Calculated properties

Ag-site Cd (9-fold site) in CaAg₄Al₆ (space group P6̄m2) (1 of 12 replaced) was studied in HSE06 hybrid DFT, where its DOS within ~0.4 eV of E_F equals 0.246 states/eV per atom. MnPd6Bi (space group P4/mmm) was studied in DFT (PBEsol), where its DOS within ~0.4 eV of E_F equals 0.674 states/eV per atom, its spin polarization near the Fermi level equals 10.79 % and its largest on-site spin moment equals 3.991 μ_B.